First-principles data

Formula  Symmetry  System  Method  Remark  Strain energy per atom [meV/atom]
SiO2  P6222  +3% biaxial strain in the (10-10) plane, other dimensions held  DFT (PBE)  doubtful  22.70